Computed values

1. CsHgLiS2 (Cmme): r2SCAN+rVV10 electron effective mass m* 0.54 m₀